Calculated properties

compound & symmetry & theory & result \\
\hline
V3WFe8Ga4 & Pm-3m & r2SCAN & formation enthalpy -0.12 eV atom⁻¹ \\
ScZrN & I-4m2 & r2SCAN & volume per atom 16.2 A^3/atom \\